Relaxed structures from a DFT study of Mg on Al's site in GaAlSb2 (P-4m2)

They can include metastable forms and reference structures, such as a clean host or a free molecule. Learned potentials proposed many of the starting structures, and made any amorphous part.

A periodic cell (Al11Ga12MgSb24, charge -1), relaxed in r2SCAN+rVV10:
48
Lattice="-4.3383 -8.6766 -6.1288 4.3383 -8.6766 6.1288 -8.6766 4.3383 6.1288" pbc="T T T"
Al -6.513 -6.517 -3.109
Al -2.155 -10.839 -3.032
Sb -2.187 -13.025 -1.552
Sb -6.495 -8.661 -1.52
Sb -2.169 -8.731 -1.474
Sb -6.481 -4.361 -1.549
Sb -2.157 -4.288 -1.473
Ga -0.036 -13.038 -0.011
Ga -8.678 -8.659 -0.008
Ga -4.325 -8.706 0.024
Ga -0.015 -8.709 0.018
Ga -8.636 -4.327 -0.013
Ga -4.323 -4.299 0.011
Ga -0.011 -4.287 0.029
Sb -0.045 -15.195 1.475
Sb 0.006 -10.877 1.529
Sb -8.67 -6.497 1.527
Sb -4.335 -6.499 1.51
Sb 0.013 -6.5 1.496
Sb -8.615 -2.165 1.476
Sb 0.029 -2.129 1.546
Sb -4.362 -10.867 1.551
Sb -4.321 -2.148 1.554
Al -2.152 -6.492 3.039
Al -6.524 -10.861 3.093
Al -2.167 -10.854 3.065
Al 2.155 -10.861 3.091
Al -6.497 -6.511 3.069
Mg -10.84 -2.172 3.07
Al -6.503 -2.156 3.056
Al -2.143 -2.154 3.077
Sb -6.514 -13.029 4.626
Sb -6.513 -8.678 4.613
Sb -2.154 -8.659 4.57
Sb 2.148 -8.674 4.57
Sb -6.522 -4.334 4.601
Sb -2.176 -4.337 4.599
Sb -6.527 0.006 4.612
Ga -4.308 -8.686 6.11
Ga -0.002 -8.676 6.128
Ga 4.296 -8.664 6.11
Ga -4.35 -4.344 6.13
Ga -0.005 -4.34 6.128
Sb -4.336 -2.162 7.643
Sb -4.36 -6.519 7.65
Sb -0.036 -6.508 7.652
Al -2.197 -6.505 9.199
Al -6.513 -2.169 9.179

A periodic cell (Al23Ga24MgSb48, charge -1), relaxed in r2SCAN+rVV10:
96
Lattice="8.6766 0 -12.2576 4.3383 13.0149 -6.1288 8.6766 4.3383 12.2576" pbc="T T T"
Al 10.863 10.848 -15.319
Sb 10.847 8.676 -13.779
Sb 10.86 13.022 -13.784
Sb 15.184 12.957 -13.74
Ga 8.69 13.013 -12.263
Ga 8.679 8.665 -12.248
Ga 13.014 8.663 -12.245
Ga 13.031 12.983 -12.246
Sb 8.616 2.169 -10.779
Sb 17.345 15.179 -10.758
Sb 8.685 6.496 -10.728
Sb 13.001 6.493 -10.728
Sb 8.676 10.843 -10.733
Sb 13.012 10.825 -10.716
Mg 10.847 2.168 -9.195
Al 6.516 6.504 -9.187
Al 10.843 6.522 -9.158
Al 10.849 10.847 -9.189
Al 15.186 10.842 -9.18
Al 6.506 10.855 -9.186
Sb 6.52 4.326 -7.656
Sb 6.51 8.679 -7.651
Sb 10.861 13.019 -7.672
Sb 15.191 13.021 -7.652
Sb 10.85 4.396 -7.61
Sb 10.843 8.699 -7.641
Sb 15.184 8.671 -7.644
Sb 6.506 13.018 -7.638
Ga 4.354 4.335 -6.131
Ga 8.694 4.372 -6.121
Ga 12.999 4.373 -6.111
Ga 4.343 8.683 -6.119
Ga 8.678 8.69 -6.117
Ga 13.013 8.683 -6.119
Ga 8.705 13.035 -6.139
Ga 13.019 13.022 -6.135
Ga 17.361 13.014 -6.129
Sb 4.344 2.166 -4.607
Sb 8.687 2.171 -4.625
Sb 4.339 6.505 -4.602
Sb 8.672 6.529 -4.588
Sb 13.023 6.528 -4.579
Sb 17.353 10.85 -4.6
Sb 4.355 10.854 -4.602
Sb 8.67 10.862 -4.603
Sb 13.005 10.858 -4.607
Sb 13.045 15.184 -4.603
Sb 17.369 15.181 -4.603
Al 2.176 2.167 -3.057
Al 6.525 2.17 -3.08
Al 10.849 2.171 -3.074
Al 2.17 6.499 -3.056
Al 6.511 6.507 -3.058
Al 10.845 6.517 -3.053
Al 15.19 6.52 -3.053
Al 10.838 10.86 -3.06
Al 15.172 10.862 -3.075
Al 15.205 15.189 -3.06
Al 6.512 10.833 -3.031
Sb 2.168 4.334 -1.512
Sb 6.527 4.336 -1.541
Sb 10.848 4.337 -1.525
Sb 15.167 4.327 -1.548
Sb 6.505 8.657 -1.511
Sb 10.84 8.688 -1.518
Sb 15.166 8.7 -1.538
Sb 10.837 13.029 -1.521
Sb 15.186 13.019 -1.519
Ga 4.368 4.326 -0.013
Ga 8.682 4.337 0.002
Ga 13.015 4.336 -0.002
Ga 17.319 4.35 -0.012
Ga 8.674 8.675 0.013
Ga 13.009 8.68 0.005
Ga 17.322 8.666 -0.01
Ga 8.661 12.981 0.008
Ga 13.008 13.012 -0.004
Sb 4.401 2.174 1.483
Sb 8.66 6.504 1.532
Sb 12.98 6.506 1.521
Sb 13.019 10.849 1.532
Sb 13.011 15.176 1.527
Sb 8.688 10.832 1.553
Al 6.525 2.174 3.04
Al 15.166 6.505 3.03
Al 10.824 15.175 3.046
Al 6.491 6.499 3.072
Al 10.824 6.504 3.068
Al 10.856 10.831 3.083
Sb 6.496 4.331 4.613
Sb 10.844 4.34 4.616
Sb 10.849 8.665 4.622
Sb 10.854 13.014 4.605
Ga 8.666 4.332 6.133
Ga 8.675 8.674 6.141
Sb 8.682 6.503 7.659

A periodic cell (Al11Ga12MgSb24, charge -1), relaxed in HSE06:
48
Lattice="-4.3383 -8.6766 -6.1288 4.3383 -8.6766 6.1288 -8.6766 4.3383 6.1288" pbc="T T T"
Al -6.511 -6.517 -3.108
Al -2.153 -10.839 -3.031
Sb -2.19 -13.027 -1.559
Sb -6.48 -4.36 -1.555
Sb -6.499 -8.663 -1.527
Sb -2.167 -8.73 -1.48
Sb -2.161 -4.29 -1.48
Ga -0.038 -13.035 -0.013
Ga -8.679 -8.662 -0.004
Ga -4.326 -8.703 0.022
Ga -0.015 -8.711 0.023
Ga -8.638 -4.325 -0.015
Ga -4.323 -4.301 0.015
Ga -0.013 -4.285 0.027
Sb -0.046 -15.192 1.479
Sb 0.009 -10.88 1.538
Sb -8.67 -6.494 1.531
Sb -4.332 -6.501 1.519
Sb 0.012 -6.497 1.5
Sb -8.612 -2.168 1.484
Sb -4.362 -10.864 1.554
Sb -4.322 -2.145 1.557
Sb 0.031 -2.131 1.554
Al -2.15 -6.492 3.04
Al -6.522 -10.86 3.095
Al -2.168 -10.854 3.062
Al 2.158 -10.86 3.093
Al -6.497 -6.511 3.066
Mg -10.84 -2.173 3.067
Al -6.501 -2.155 3.058
Al -2.143 -2.155 3.074
Sb -6.517 -13.031 4.619
Sb -6.512 -8.676 4.607
Sb -2.158 -8.661 4.563
Sb 2.149 -8.673 4.564
Sb -6.526 -4.336 4.594
Sb -2.174 -4.336 4.594
Sb -6.526 0.008 4.606
Ga -4.309 -8.688 6.115
Ga -0.004 -8.674 6.126
Ga 4.296 -8.666 6.115
Ga -4.352 -4.342 6.128
Ga -0.006 -4.342 6.132
Sb -4.361 -6.516 7.654
Sb -0.033 -6.511 7.66
Sb -4.333 -2.165 7.651
Al -2.197 -6.505 9.197
Al -6.513 -2.17 9.177

A periodic cell (Al11Ga12MgSb24, net moment 1 μB), relaxed in HSE06:
48
Lattice="-4.3383 -8.6766 -6.1288 4.3383 -8.6766 6.1288 -8.6766 4.3383 6.1288" pbc="T T T"
Al -6.514 -6.518 -3.113
Sb -2.189 -13.021 -1.55
Sb -6.5 -8.662 -1.519
Sb -2.171 -8.733 -1.458
Sb -6.481 -4.361 -1.548
Sb -2.161 -4.277 -1.455
Ga -0.035 -13.038 -0.022
Ga -8.677 -8.663 -0.009
Ga -4.334 -8.704 0.024
Ga -0.008 -8.708 0.018
Ga -8.639 -4.323 -0.023
Ga -4.33 -4.306 0.016
Ga 0.001 -4.288 0.022
Sb -0.046 -15.196 1.49
Sb 0.005 -10.884 1.539
Sb -8.67 -6.493 1.531
Sb -4.336 -6.504 1.532
Sb 0.011 -6.498 1.508
Sb -8.616 -2.167 1.493
Sb -4.362 -10.872 1.56
Sb -4.321 -2.142 1.564
Sb 0.028 -2.127 1.557
Al -2.151 -6.491 3.038
Al -6.523 -10.858 3.087
Al -2.167 -10.855 3.058
Al 2.161 -10.862 3.07
Al -10.827 -6.493 3.079
Al -6.503 -6.51 3.066
Mg -10.84 -2.168 3.066
Al -6.501 -2.155 3.052
Al -2.143 -2.154 3.072
Sb -6.513 -13.031 4.62
Sb -6.514 -8.678 4.611
Sb -2.159 -8.662 4.567
Sb 2.151 -8.676 4.573
Sb -6.525 -4.333 4.599
Sb -2.176 -4.335 4.598
Sb -6.519 0.011 4.61
Ga -4.311 -8.691 6.104
Ga -0.005 -8.677 6.116
Ga 4.304 -8.667 6.101
Ga -4.353 -4.341 6.12
Ga -0.008 -4.343 6.123
Sb -4.358 -6.518 7.651
Sb -0.033 -6.513 7.662
Sb -4.334 -2.167 7.654
Al -2.197 -6.505 9.187
Al -6.511 -2.168 9.169

A periodic cell (Al11Ga12MgSb24, charge -1), relaxed in DD-RSH-CAM:
48
Lattice="-4.3383 -8.6766 -6.1288 4.3383 -8.6766 6.1288 -8.6766 4.3383 6.1288" pbc="T T T"
Al -6.511 -6.517 -3.108
Al -2.153 -10.839 -3.031
Sb -2.19 -13.027 -1.568
Sb -6.48 -4.36 -1.564
Sb -6.498 -8.663 -1.536
Sb -2.167 -8.73 -1.488
Sb -2.16 -4.29 -1.489
Ga -0.038 -13.036 -0.013
Ga -8.679 -8.662 -0.004
Ga -4.326 -8.703 0.022
Ga -0.015 -8.711 0.022
Ga -8.638 -4.325 -0.015
Ga -4.323 -4.301 0.015
Ga -0.013 -4.285 0.027
Sb -0.046 -15.192 1.488
Sb 0.009 -10.879 1.546
Sb -8.671 -6.495 1.54
Sb -4.333 -6.501 1.527
Sb 0.012 -6.497 1.509
Sb -8.612 -2.168 1.493
Sb -4.363 -10.864 1.563
Sb -4.322 -2.146 1.566
Sb 0.031 -2.131 1.563
Al -2.15 -6.492 3.04
Al -6.522 -10.86 3.095
Al -2.168 -10.854 3.062
Al 2.157 -10.86 3.092
Al -6.497 -6.511 3.066
Mg -10.84 -2.173 3.068
Al -6.501 -2.155 3.058
Al -2.144 -2.154 3.075
Sb -6.517 -13.031 4.61
Sb -6.512 -8.676 4.598
Sb -2.157 -8.66 4.554
Sb 2.149 -8.673 4.555
Sb -6.525 -4.335 4.585
Sb -2.174 -4.336 4.585
Sb -6.526 0.008 4.597
Ga -4.309 -8.688 6.114
Ga -0.004 -8.674 6.126
Ga 4.296 -8.666 6.114
Ga -4.352 -4.342 6.128
Ga -0.005 -4.342 6.132
Sb -4.361 -6.516 7.663
Sb -0.033 -6.511 7.669
Sb -4.333 -2.164 7.66
Al -2.198 -6.505 9.197
Al -6.513 -2.17 9.177

A periodic cell (Al11Ga12MgSb24, net moment 1 μB), relaxed in DD-RSH-CAM:
48
Lattice="-4.3383 -8.6766 -6.1288 4.3383 -8.6766 6.1288 -8.6766 4.3383 6.1288" pbc="T T T"
Al -6.515 -6.518 -3.113
Sb -2.189 -13.021 -1.558
Sb -6.481 -4.361 -1.557
Sb -6.499 -8.662 -1.528
Sb -2.171 -8.733 -1.467
Sb -2.161 -4.276 -1.464
Ga -0.035 -13.038 -0.022
Ga -8.677 -8.663 -0.009
Ga -4.334 -8.704 0.025
Ga -0.008 -8.708 0.017
Ga -8.639 -4.324 -0.023
Ga -4.33 -4.306 0.016
Ga 0.001 -4.288 0.022
Sb -0.046 -15.196 1.499
Sb 0.004 -10.884 1.548
Sb -8.67 -6.493 1.54
Sb -4.337 -6.503 1.541
Sb 0.011 -6.498 1.517
Sb -8.617 -2.166 1.502
Sb -4.362 -10.872 1.569
Sb -4.322 -2.142 1.572
Sb 0.028 -2.127 1.566
Al -2.152 -6.491 3.038
Al -6.523 -10.858 3.087
Al -2.168 -10.855 3.058
Al 2.161 -10.862 3.07
Al -10.827 -6.493 3.079
Al -6.503 -6.51 3.066
Mg -10.84 -2.168 3.066
Al -6.501 -2.155 3.052
Al -2.143 -2.154 3.072
Sb -6.513 -13.031 4.611
Sb -6.514 -8.678 4.603
Sb -2.159 -8.662 4.559
Sb 2.151 -8.676 4.564
Sb -6.525 -4.333 4.591
Sb -2.176 -4.335 4.589
Sb -6.519 0.011 4.602
Ga -4.311 -8.691 6.104
Ga -0.005 -8.677 6.116
Ga 4.304 -8.667 6.101
Ga -4.353 -4.341 6.12
Ga -0.007 -4.343 6.123
Sb -4.358 -6.518 7.66
Sb -0.033 -6.513 7.67
Sb -4.334 -2.167 7.662
Al -2.197 -6.505 9.188
Al -6.511 -2.168 9.169
